First-principles data

Formula, System, Theory, Remark, Result
reaction Mo(C6H6)2* + O* → Mo(C6H6)* + cyclo[CH(O)CHCHCHCHCH]* on Mo(111), -, harmonic transition-state theory on r²SCAN+rVV10//rev-vdW-DF2, "the same calculation in rev-vdW-DF2 missed its lab check on barriers; the path may rise further; only an estimate, as no saddle converged", "log10 of the forward rate constant in s⁻¹ at 200 °C, per site at unit coverages 3.4; log10 of the forward rate constant in s⁻¹ at 300 °C, per site at unit coverages 5.0; log10 of the forward rate constant in s⁻¹ at 400 °C, per site at unit coverages 6.0; common logarithm of the rate constant of the back reaction in s⁻¹ per site, at 300 °C and unit coverages -23.2"
non-crystalline In–Ga–Zn oxide with [In]:[Ga]:[Zn] = 2:3:1, "O atom (bonded to 3 Ga at 1.85 to 2.00 Å), defect-free, quenched sample 4", LAK on r²SCAN geometries, such values missed their lab check; a learned potential made the glass, NQCC C_Q for ¹⁷O 5.53 MHz